First-principles data

crystal & symmetry & case & method & average DOS within approximately ±0.2 eV of the Fermi level [states/eV per atom] & avg. Fermi velocity vF [10⁵ m/s] & direction-averaged in-plane stress σip (positive for tension) [GPa] \\
\hline
hexagonal AgIn & P-6m2 & +2% (11-20) biaxial strain & PBEsol & 0.276 & 11.82 & 0.569 \\